| crystal | system | method | remark | EB(W 4f7/2) (EF = 0, calibrated to one experimental line) [eV] | W 4f7/2 BE shift from the substrate signal [eV] |
|---|---|---|---|---|---|
| bare W(110) | surface W atom (bonded to H and 10 W; level with the adsorbate-free surface's top heavy atom; one of 2 alike) beside the adsorbed product of the step SiH4 → SiH3* + H*, coverage 0.88 per nm² | RPBE ΔSCF on r2SCAN+rVV10 geometries | its lab check passed, but had no case like this; the product may have lower forms | 31.22 | -0.17 |